{"formula": "AgMgSb", "sg": "C2/m", "xc": "r2SCAN", "E_f [eV/atom]": -0.2}
{"formula": "AuBaAs", "sg": "P6_3/mmc", "xc": "HSEsol", "E_f [eV/atom]": -1.0}
{"formula": "LuSCl", "sg": "Pmmn", "xc": "PBE", "E_f [eV/atom]": -2.2}
{"formula": "Tl3SeF", "sg": "R-3", "xc": "vdW-DF-cx", "E_f [eV/atom]": -0.8}
{"formula": "Sn4CaCs2", "sg": "Cmcm", "case": "NSP calculation", "xc": "r2SCAN", "E_f [eV/atom]": -0.4}
{"formula": "LiSbO2", "sg": "P2_1/c", "xc": "PBE", "E_f [eV/atom]": -1.6}
{"formula": "PdRb2Se2S4", "sg": "P4_2/m", "xc": "PBEsol", "E_f [eV/atom]": -0.5}
{"formula": "InCuLi2As2", "sg": "I-42d", "xc": "r2SCAN+rVV10", "E_f [eV/atom]": -0.5}
{"formula": "V2AgK2F14", "sg": "P2_1", "xc": "r2SCAN+U+rVV10", "E_f [eV/atom]": -2.7}
{"formula": "CuDy2O4", "sg": "Cmce", "xc": "r2SCAN", "E_f [eV/atom]": -3.0}
{"formula": "PaSe2Br", "sg": "P2_1/m", "xc": "optB86b-vdW", "E_f [eV/atom]": -1.4}
{"formula": "MoHfBa2O6", "sg": "P4/mmm", "xc": "r2SCAN+U", "E_f [eV/atom]": -3.2}
{"formula": "SnYLi", "sg": "P6_3mc", "xc": "PBE", "E_f [eV/atom]": -0.7}
{"formula": "Ni3US4", "sg": "Pm-3n", "case": "no spin", "xc": "r2SCAN", "E_f [eV/atom]": -0.8}
{"formula": "CdNa2Se2", "sg": "Cmc2_1", "xc": "r2SCAN+rVV10", "E_f [eV/atom]": -1.1}
{"formula": "Sn3La5", "sg": "I4/mcm", "case": "NSP calculation", "xc": "PBE", "E_f [eV/atom]": -0.7}
{"formula": "Ti6K2O13", "sg": "Cm", "xc": "r2SCAN+rVV10", "E_f [eV/atom]": -3.2}
{"formula": "LiClO4", "sg": "F-43m", "expt.": "LiClO4 (Pnma): formation enthalpy -381 kJ/mol, or -0.6581 eV/atom (298.15 K)", "xc": "r2SCAN", "E_f [eV/atom]": -0.6}
{"formula": "Pt4Pd4Co2Si", "sg": "P4/mmm", "xc": "r2SCAN", "E_f [eV/atom]": -0.2}
{"formula": "TiMnNaI6", "sg": "P312", "xc": "r2SCAN+U+rVV10", "E_f [eV/atom]": -1.0}
{"formula": "Na2BaSnS4", "sg": "I-42d", "xc": "r2SCAN+rVV10", "E_f [eV/atom]": -1.4}
{"formula": "K2BeS2O8", "sg": "C2", "expt.": "K2BeS2O8 (phase not stated): formation enthalpy -2672.3 kJ/mol (298 K)", "xc": "HSE06", "E_f [eV/atom]": -1.9}
{"formula": "Be2Ni3NaSb2", "sg": "R-3m", "xc": "r2SCAN+rVV10", "E_f [eV/atom]": -0.4}
{"formula": "PdBeKF5", "sg": "C2/c", "xc": "r2SCAN", "E_f [eV/atom]": -2.6}